Calculated properties

Calculations on BiPb₃ [Pm3̄m] (mu star: 0.09) with PBEsol with spin-orbit coupling, with the coupling to phonons yield a Sommerfeld coefficient γ with spin-orbit coupling of 15.51 mJ/(mol K²).